Calculated properties

Compound; Space group; Functional; Remark; Energy of mixing from MgMoN2 and MgWN2 in the P63/mmc structure [meV/atom]
Mg4Mo3WN8; Imm2; OFR2; doubtful: it includes the strain energy of another functional's geometry; -1.532